In the lab, SnS2 (P-3m1) shows an electron affinity of 4.16 eV (single crystal, 300 K, slight surface contamination, possible band bending, XPS and IPES). Calculations on an isolated sheet of 4H-SnS$_{2}$ in P6$_{3}$mc (1 layer) with LDA yield an E$_{vac}$ − E$_{CBM}$ of 5.4 eV.